Compound & Space group & System & Method & Remark & Result \\
\hline
Mo4InGeC2 & P-6m2 & - & DFT (PBEsol) & - & elastic constant C33 330.7 GPa; elastic constant C44 108.6 GPa; Poisson's ratio (Hill average) 0.301; longitudinal speed of sound in a polycrystal 6.100 km/s; transverse speed of sound in a polycrystal 3.255 km/s; elastic Debye temperature 452.4 K \\
BaSrSTe & R3m & - & rVV10 & - & mean electron mass 0.40 m_e \\
sodium hydrogen selenide & P2$_{1}$/m & - & DFT (PBEsol) & - & mean electron mass 0.26 m_e \\
InGa2Al3As4BiSb & Cm & - & MACE-MPA-0 (machine-learned potential) & - & shear modulus (Hill average) 24.17 GPa; Young's modulus (Hill average) 62.82 GPa; highest zone-centre vibration of the computed cell 320.2 cm⁻¹; energy of mixing from InGa2Al3As4Sb2 and InGa2Al3As4Bi2 in the Cm structure 3.255 meV/atom; Poisson's ratio (Hill average) 0.299; longitudinal speed of sound in a polycrystal 4.137 km/s \\
LiTlO2 & P3m1 & - & DFT (r2SCAN) & - & volume 12.9 Å³/atom \\
lithium thiogallate & I$\bar{4}$2d & - & PET-MAD-S 1.6 (machine-learned potential) & without LO-TO splitting & top optical phonon 377 cm-1 \\
Zr$_{4}$Si$_{2}$CN & P$\bar{3}$m1 & on the lattice of Ti4Si2CN & DFT (r2SCAN) & without LO-TO splitting & top optical phonon 713 cm-1 \\
Ga$_{3}$Al$_{2}$N$_{4}$P & Cm & -1% biaxial strain in the (010) plane & HISS & - & calculated smallest direct gap 2.213 eV; energy relative to the unstrained cell 3.067 meV/atom; mean in-plane stress, positive in tension -4.076 GPa \\